First-principles data

(100) tetragonal ordered PbS0.5Se0.5 surface in P4/nmm, 6.4 Å slab by PBEsol → specific surface energy 0.51 J/m^2
tetragonal NiO (nickel(II) oxide) in P42/mmc, (101) face, 12.1 Å slab by rigid-ion Morse (force field) → specific surface energy 0.92 J/m^2
Rb2BrI in P4/mmm, (110) surface, 14.2 Å film by PBE+D4 (remark: doubtful: it includes the strain energy of another functional's geometry) → specific surface energy 0.12 J/m^2
(10-10) trigonal Pb3SeTe2 surface in P-3m1, 11.6 Å slab by LDA (remark: doubtful: it includes the strain energy of another functional's geometry) → specific surface energy 0.51 J/m^2
hexagonal MoB2 (molybdenum diboride) in P63/mmc, (10-10) face, 5.0 Å slab by PET-OMAD-S (machine-learned potential) → specific surface energy 2.99 J/m^2
orthorhombic PtPd3Ni2Si3 (platinum palladium nickel silicide) in Amm2, (010) face, 21.1 Å slab by PBEsol → specific surface energy 2.13 J/m^2
Fe2Ni2AsP in R-3m, (11-20) surface, 5.6 Å film by PBEsol → specific surface energy 1.62 J/m^2
(110) zinc-blende aluminium phosphide surface, 3.9 Å slab by PBEsol (remark: doubtful: it includes the strain energy of another functional's geometry) → specific surface energy 0.80 J/m^2
(110) cubic H4NBr surface in P-43m, 11.2 Å slab by r2SCAN → specific surface energy 0.21 J/m^2
tetragonal LaPd2Sb2 (lanthanum palladium antimonide) in P4/nmm, (100) face, 4.6 Å slab by r2SCAN+rVV10 (remark: doubtful: it includes the strain energy of another functional's geometry) → specific surface energy 0.88 J/m^2
(11-20) rhombohedral Al2CS surface in R3m, 5.2 Å slab by PBEsol → specific surface energy 1.44 J/m^2
MnP-type ZrTe in Pnma, (100) surface, 7.4 Å film by PET-MAD-S 1.6 (machine-learned potential) → specific surface energy 1.09 J/m^2
orthorhombic AgSi4 (silver silicide) in Fmmm, (100) face, 7.4 Å slab by MACE-MPA-0 (machine-learned potential) → specific surface energy 0.30 J/m^2
(100) orthorhombic Ga3PSb2 surface in Imm2, 6.2 Å slab by PBEsol → specific surface energy 0.63 J/m^2
YSc2In2N5 in C2/m, (110) surface, 9.4 Å film by PBEsol (remark: doubtful: it includes the strain energy of another functional's geometry) → specific surface energy 1.99 J/m^2
(001) monoclinic intermetallic Ti6GaAl5 surface in C2/m, 5.9 Å slab by PBEsol → specific surface energy 1.90 J/m^2